Calculated properties

With r²SCAN, we obtain for LuF3 in P63/m a shear modulus of 43 GPa and a Young's modulus of 112 GPa.
Calculations on BaH2BO3(OH) in P21 with r2SCAN+rVV10 yield a shear modulus of 39 GPa and a Young's modulus of 96 GPa.
Calculations on FeGeO3(OH) in Pm with r2SCAN+U yield a shear modulus of 115 GPa and a Young's modulus of 284 GPa.
With r²SCAN, we obtain for CeRu2Si2 in I4/mmm a shear modulus of 85 GPa and a Young's modulus of 211 GPa.